First-principles data

We ran DFT-r2SCAN on a (211) slab of AuNb6Sb (Pm-3) and found that its E_surf is 1.96 J/m2.

We ran DFT-PBEsol on a (20-21) slab of WC-type SeZr (P-6m2) and found that its E_surf is 1.63 J/m2.

We ran DFT-r2SCAN on a (103) slab of Bi2O6Tl (P4_2/mnm) and found that its E_surf is 0.89 J/m2.

When a (103) slab of AlW2 (I4/mmm) is calculated with DFT-r2SCAN, the E_surf is 2.60 J/m2.

When a (10-11) slab of Rh2Sn2Zn3 (P6_3/mmc) is calculated with DFT-r2SCAN, the E_surf is 1.04 J/m2.

When a (0001) slab of hcp dysprosium is calculated with DFT-r2SCAN, the E_surf is 1.01 J/m2.

When the (211) surface of TiB (Pnma) is calculated with DFT-r2SCAN, the E_surf is 3.01 J/m2.

We ran DFT-r2SCAN on a (121) slab of Ge2LaNi3 (Imma) (spin-unpolarized) and found that its E_surf is 1.07 J/m2.

When a (123) slab of Ag2BeS4Sn (I-4) is calculated with DFT-r2SCAN (remark: may be polar), the E_surf is 0.54 J/m2.

When a (100) slab of Ni4PtU (F-43m) is calculated with DFT-r2SCAN, the E_surf is 2.33 J/m2.

We ran DFT-r2SCAN on the (001) surface of Zn8CrTa15N32 (P1) (remark: may be polar) and found that its E_surf is 1.56 J/m2.

We ran DFT-r2SCAN on a (213) slab of P2S8Zn3 (I-4m2) and found that its E_surf is 0.19 J/m2.

When a (101) slab of AuBiTe (C2/m) is calculated with r²SCAN+rVV10, the E_surf is 0.29 J/m2.

We ran DFT-r2SCAN on a (001) slab of CdCu2S3SeSi (Cm) and found that its E_surf is 0.36 J/m2.

We ran DFT-r2SCAN on a (110) slab of FO5TiTlW (Ima2) and found that its E_surf is 0.72 J/m2.

When a (001) slab of Cu3Zr4 (I4/mmm) is calculated with DFT-r2SCAN, the E_surf is 1.70 J/m2.

We ran DFT-r2SCAN on the (120) surface of GaAlN2 (Pna21) and found that its E_surf is 2.13 J/m2.

We ran DFT-r2SCAN on the (10-10) surface of Ge3SiO8 (P3221) (remark: perhaps lowered by a distortion) and found that its E_surf is 1.55 J/m2.

When a (103) slab of AlH2Y2 (I4/mmm) is calculated with DFT-r2SCAN, the E_surf is 1.16 J/m2.

We ran RPBE on a (201) slab of B2Pd5 (C2/c) and found that its E_surf is 1.27 J/m2.

We ran r²SCAN+rVV10 on a (101) slab of pirquitasite (silver zinc tin sulfide) (I-4) (remark: may be polar) and found that its E_surf is 0.58 J/m2.

When a (001) slab of GeIr2Tb2 (C2/c) is calculated with DFT-r2SCAN, the E_surf is 1.44 J/m2.

We ran DFT-r2SCAN on a (110) slab of NiPrSi2 (Cmcm) (spin-unpolarized) and found that its E_surf is 1.43 J/m2.

When a (101) slab of AuN2P (I-42d) is calculated with DFT-r2SCAN (remark: perhaps lowered by a distortion), the E_surf is 0.58 J/m2.